First-principles data

r2SCAN+rVV10 gives Hf<sub>3</sub>Cd<sub>3</sub>O (Fd-3m, #227) a heat of formation of -0.77 eV/atom.
r2SCAN+U gives Tl<sub>2</sub>V<sub>3</sub>O<sub>8</sub> (P4bm, #100) (remark: the magnetic order is undecided) a net spin moment of 0.08 μ_B/atom.
r²SCAN gives PrCoC<sub>2</sub> (Cc, #9) a heat of formation of -0.28 eV/atom.
PBEsol predicts that spinel ZnIn<sub>2</sub>O<sub>4</sub> (Fd-3m, #227) has a heat of formation of -1.57 eV/atom.
r²SCAN predicts that ordered MgTe<sub>0.75</sub>Se<sub>0.25</sub> (Pm-3m, #221) has a B<sub>0</sub> of 53 GPa.
HSE06 predicts that AgVF6 (C2/m) has a net spin moment of 0.00 μ_B/atom.
RPBE gives the (110) surface of Heusler Rh2CuSn (Fm-3m) a DFT (RPBE) adsorption energy for H* of -0.49 eV, a DFT-RPBE CO adsorption energy of -1.78 eV and a ΔE(*H) − ΔE(*CO) (GGA-RPBE) of 1.29 eV.
r2SCAN+U gives Y3CoO6 (Cmc21) an average volume per atom of 13.3 Å^3/atom.
r2SCAN+rVV10 gives K5CuSb2 (R-3m) a net spin moment of 0.00 μ_B/atom.
r²SCAN gives MnGa<sub>7</sub>Ta<sub>8</sub>F<sub>48</sub> (P1, #1) a D<sub>calc</sub> of 4.68 g/cm3, an energy above the convex hull of competing phases of 52 meV/atom and a cohesive energy per atom of 5.07 eV/atom.
r²SCAN gives ordered ZnSe<sub>0.25</sub>S<sub>0.75</sub> (P-43m, #215) a D<sub>calc</sub> of 4.46 g/cm3, an energy above the convex hull of competing phases of 8 meV/atom and a cohesive energy per atom of 3.09 eV/atom.
r²SCAN predicts that Ca<sub>2</sub>BeP<sub>2</sub>(130) (Cmc2<sub>1</sub>, #36) has an E<sub>vac</sub> − E<sub>VBM</sub> of 3.75 eV.
r²SCAN predicts that neutral V<sub>Cu</sub> in Sc<sub>2</sub>CuSe (Cmcm, #63) (Cu-rich) has an E<sub>f</sub> of 1.32 eV.
r²SCAN predicts that CaPt<sub>2</sub>Al<sub>3</sub> (C2/m, #12) has a heat of formation of -1.00 eV/atom.
r²SCAN gives stannite-type Cu<sub>2</sub>ZnSiS<sub>4</sub> a net spin moment of 0.00 μ_B/atom.
r²SCAN gives Sr<sub>6</sub>Cd<sub>5</sub> (I4/mmm, #139) a net spin moment of 0.00 μ_B/atom.